Task: estimate the RPBE on r2SCAN geometries result for Pt on Ru's site in RuAl (Pm-3m) (rich limits set by the pure elements or spontaneous vacancies, ignoring other compounds) (remark: not checked against measurements).
Answer: E<sub>sol</sub>(Pt), Ru-rich, μ_Pt = E<sub>bulk</sub>(Pt) -1.33 eV and E<sub>sol</sub>(Pt), Al-rich, μ_Pt = E<sub>bulk</sub>(Pt) -2.59 eV

Task: estimate the r2SCAN+rVV10 on r2SCAN geometries result for a single Li impurity atom in a borosilicate glass of composition four B to 15 Si (charge state 0, ground-state site in each structural model, averaged over models) (remark: not checked against measurements; the glass is a bond-switching model; charge or spin leaves the guest in some cells).
Answer: solution energy with bulk lithium as the reference state 0.45 eV and dissolution energy with respect to a free Li atom -1.17 eV

Q: What does DFT-r2SCAN give for the point defect Hf<sub>Ru</sub> in Ru (P6<sub>3</sub>/mmc) (remark: not checked against measurements)?
A: The impurity formation energy of Hf with μ_Hf = E<sub>bulk</sub>(Hf) is -0.70 eV.

Q: What does PBEsol on r2SCAN geometries give for Si on N's site in Mo2N (I41/amd) (remark: not checked against measurements; the host's order may not be its lowest; the perfect host can distort, which makes this less sure)?
A: The heat of solution of silicon (references: bulk Si, N<sub>2</sub>) is 4.27 eV.

Task: estimate the PBEsol on r2SCAN geometries result for the point defect Al<sub>i</sub> in Mo<sub>2</sub>C (Pbcn) (remark: not checked against measurements).
Answer: impurity formation energy of Al with μ_Al = E<sub>bulk</sub>(Al) 4.54 eV

Task: estimate the rev-vdW-DF2 on r2SCAN+rVV10 geometries result for one Xe atom in amorphous SiO<sub>2</sub> containing one OH for every six silicon atoms (simulated as Si<sub>36</sub>O<sub>75</sub>H<sub>6</sub>) (energetically preferred site in one glass model, centered 3.08 Å from the nearest atom of the unperturbed network, closest approach Xe–O at 3.21 Å) (remark: not checked against measurements; the glass is a bond-switching model).
Answer: E<sub>sol</sub> (vs. free gas, < 0 if bound) 0.01 eV

Q: What does RPBE on r2SCAN geometries give for a gold atom occupying a nitrogen lattice site in titanium nitride (TiN) (Fm-3m) (remark: not checked against measurements)?
A: The heat of solution of gold (references: bulk Au, N<sub>2</sub>) is 7.29 eV.

Task: estimate the PBEsol on rescaled r2SCAN geometries result for O trapped at a vacancy of Mo in Mo3Si (Pm-3n) (O next to 1 Si and 2 Mo, including the vacancy's formation, O taken from H2O with release of H2, removed Mo referred to the pure element) (remark: not checked against measurements).
Answer: heat of solution without zero-point correction 3.41 eV and heat of solution with the ZPE correction calculated in r2SCAN 3.19 eV